Σ9(221) grain boundary in Cu with C in hole 1 and C for its roomy atom and S for its tight atom / PET-MAD (a learned potential) / segregation energy per point defect -0.752 eV / boundary energy γ -1.01 J m-2 / excess volume Vex 1.73 Å
a Σ3(112) grain boundary in Mo with S in hole 1 and O in hole 2 / PET-MAD (a learned potential) / segregation energy per point defect -1.77 eV / excess volume Vex 1.37 Å
Σ13(510) Mo grain boundary with B at interstitial site 1 / PET-MAD (a learned potential) / segregation energy per point defect -3.47 eV / boundary energy γ -0.508 J m-2 / excess volume Vex 0.304 Å
a Σ11(332) grain boundary in Cu, second form, with O in hole 1 / r²SCAN (relaxing) / segregation energy per point defect -1.23 eV / boundary energy γ 0.213 J m-2 / excess volume Vex 0.413 Å / RA 0.5338 fΩ m²
Σ13(510) Mo grain boundary with S at interstitial site 1 / PET-MAD (a learned potential) / segregation energy per point defect -2.86 eV / excess volume Vex 0.469 Å
Σ27(115) CSL boundary in rhodium with interstice 1 occupied by P, interstice 2 by F and the loose-site host atom replaced by another F / PET-MAD (a learned potential) / segregation energy per point defect -1.90 eV / boundary energy γ -3.61 J m-2 / excess volume Vex 2.10 Å
Σ11(332) grain boundary in Cu, second form, with Si in hole 1 and Si in hole 2 and H in hole 3 / r²SCAN (relaxing) / segregation energy per point defect 0.000288 eV / boundary energy γ 0.87 J m-2 / excess volume Vex 1.05 Å / RA 0.4653 fΩ m²
Σ5(310) grain boundary in Mo with S at interstitial site 1 and substitutional C at the tight site / PET-MAD (a learned potential, grain ang: 16, relaxed ang: 11) / segregation energy per point defect -1.56 eV / boundary energy γ -1.55 J m-2 / excess volume Vex 1.36 Å
Σ3(112) grain boundary in Mo with C for its roomy atom and O for its tight atom / PET-MAD (a learned potential) / segregation energy per point defect -1.75 eV / boundary energy γ -4.01 J m-2 / excess volume Vex 0.771 Å
a Σ11(113) grain boundary in Cu with Si for its tight atom / r²SCAN (relaxing) / segregation energy per point defect 0.239 eV / boundary energy γ 0.722 J m-2 / excess volume Vex 1.25 Å / RA 0.3813 fΩ m²
(10-11) grain boundary in Ru with C at interstitial site 2 and a vacancy at the expanded site / PET-MAD (a learned potential) / segregation energy per point defect -0.41 eV / excess volume Vex 1.26 Å
S-doped Ru (10-11) GB (substitutional, tight site) / PET-MAD (a learned potential) / segregation energy per point defect -0.586 eV / excess volume Vex 0.828 Å
Σ = 5 (310) coincidence-site-lattice boundary in Cu with S occupying interstitial void 1 in a 2-fold cell / r²SCAN / segregation energy per point defect -0.739 eV / excess volume Vex 0.584 Å / RA 0.4545 fΩ m²
Ru (10-15) GB with O segregated to interstice 1, S to the expanded substitutional site and C to the compressed substitutional site / PET-MAD (a learned potential) / segregation energy per point defect -1.08 eV / boundary energy γ 0.123 J m-2 / excess volume Vex 0.960 Å
Rh Σ5(310) grain boundary with B at interstitial site 1 / r²SCAN / segregation energy per point defect -1.14 eV / boundary energy γ 0.688 J m-2 / excess volume Vex 0.504 Å
W Σ3(112) grain boundary with S substituted at the tight site / PET-MAD (a learned potential) / segregation energy per point defect -1.75 eV / excess volume Vex 1.10 Å
a Σ7(123) grain boundary in Cu with C in hole 2 / r²SCAN (on a learned potential's structure, coarse mesh) / segregation energy per point defect -0.673 eV / boundary energy γ 0.537 J m-2
Σ13(320) Cu grain boundary with C at interstitial site 2, O at interstitial site 3 and substitutional C at the spacious site in a 2-fold supercell / PET-MAD (a learned potential) / segregation energy per point defect -0.953 eV / excess volume Vex 0.702 Å
Ir Σ5(310) grain boundary with substitutional Si at the tight site / PET-MAD (a learned potential) / segregation energy per point defect -0.128 eV / excess volume Vex 0.895 Å
a Σ17(334) grain boundary in Mo with its tight atom taken out / PET-MAD (a learned potential) / segregation energy per point defect -2.64 eV / boundary energy γ 1.80 J m-2 / excess volume Vex 0.146 Å
Σ11(113) grain boundary in Ir with substitutional S at the loose site in a 3-fold supercell / r²SCAN / segregation energy per point defect -0.706 eV / excess volume Vex 0.569 Å
(10-11) grain boundary in Ru with O at interstitial sites 2 and 3 / PET-MAD (a learned potential) / segregation energy per point defect -1.67 eV / boundary energy γ -3.66 J m-2 / excess volume Vex 1.37 Å
W Σ3(112) GB with interstitial B at site 1 / PET-MAD (a learned potential) / segregation energy per point defect -1.79 eV / boundary energy γ -1.60 J m-2 / excess volume Vex 0.506 Å
Co Σ27(115) GB with two H interstitials (sites 1 and 3) and P substituting for Co at the compressed site / PET-OMATPES (a learned potential) / segregation energy per point defect -0.428 eV / boundary energy γ -0.0730 J m-2 / excess volume Vex 0.812 Å
B-doped Ru (11-22) GB (interstitial positions 1, 2 and 3 occupied) / PET-MAD (a learned potential) / segregation energy per point defect -1.06 eV / excess volume Vex 0.808 Å
Σ = 7 (111) twist boundary in copper whose most spacious and most confined atomic sites are both vacant / PET-MAD (a learned potential) / segregation energy per point defect -0.352 eV / boundary energy γ 1.06 J m-2 / excess volume Vex 0.462 Å
(11-24) ruthenium grain boundary with the atom at its small-volume site removed / PET-MAD (a learned potential) / segregation energy per point defect -1.62 eV / boundary energy γ 2.01 J m-2 / excess volume Vex 0.325 Å
Mo Σ3(112) GB with interstitial C at site 1 / PET-MAD (a learned potential, grain ang: 20, relaxed ang: 14) / segregation energy per point defect -1.34 eV / boundary energy γ -1.17 J m-2 / excess volume Vex 0.459 Å
Ru (10-15) GB with C_i (site 1) + C_i (site 3) + O_Ru (tight site) / PET-MAD (a learned potential, grain ang: 16, relaxed ang: 12) / segregation energy per point defect -1.24 eV / boundary energy γ -0.114 J m-2 / excess volume Vex 0.699 Å
(10-13) grain boundary in Ru with C in hole 1 and C in hole 2 and S for its roomy atom, in a 2-fold cell / PET-MAD (a learned potential) / segregation energy per point defect -0.392 eV / excess volume Vex 0.632 Å
a Σ27(115) grain boundary in Rh with H in hole 2 and P for its tight atom / PET-MAD (a learned potential) / segregation energy per point defect -0.484 eV / excess volume Vex 1.05 Å
a (10-14) grain boundary in Ru with F for its tight atom / r²SCAN / segregation energy per point defect -2.59 eV / boundary energy γ 0.338 J m-2 / excess volume Vex 0.588 Å / RA 0.7747 fΩ m²